CaMoO3 (P21/m) by r2SCAN+DMFT on the frontier bands at 600 K, paramagnetic → paramagnetic gap from DMFT on the frontier bands 0.0 eV, long-time local moment mz (frontier-band DMFT, PM phase) 0.4 μ_B
As2 Ba3 Cd1 O5 Sc2 Zn1 (I-4m2) by r2SCAN meta-GGA → theoretical VBM–CBM gap 1.18 eV
BeAl2Sn2N4 (R-3m) by r2SCAN+rVV10 → enthalpy of formation -0.71 eV/atom
As2 Se3 (C2/m) by HSE06 hybrid DFT → theoretical VBM–CBM gap 0.47 eV; vs experimental value: As2 Se3 (amorphous): optical gap = 1.75 eV (approximate)
Al2SnSi2 (Amm2) by r2SCAN meta-GGA → crystallographic density Dx 3.69 g/cm3, ΔE vs. competing phases 66 meV/atom, crystal binding energy relative to isolated atoms 3.89 eV/atom, density of states at the Fermi energy 0.24 per eV per atom
Co4 Mn2 P1 Si1 (P4/mmm), (112) slab by r2SCAN meta-GGA → work function φ 4.53 eV
BaCaPb2Sn2 (P-3m1) by r2SCAN meta-GGA → mean atomic volume 34.1 A^3/atom
XeBr2 (P4/m) by r2SCAN+rVV10 → theoretical VBM–CBM gap 2.11 eV
Mg4 Si1 (I4/mmm) by r2SCAN meta-GGA → mean atomic volume 22.6 A^3/atom
Ge3 W5 (I4/mcm) by r2SCAN meta-GGA → crystallographic density Dx 15.62 g/cm3, crystal binding energy relative to isolated atoms 6.21 eV/atom, density of states at the Fermi energy 0.50 per eV per atom
Mn4 O5 Zn1 (I-4), (210) slab by r2SCAN+U → ionization energy 4.56 eV
Ba1 Na1 O6 Re1 Ta1 (F-43m) by HSE06 hybrid DFT → enthalpy of formation -2.43 eV/atom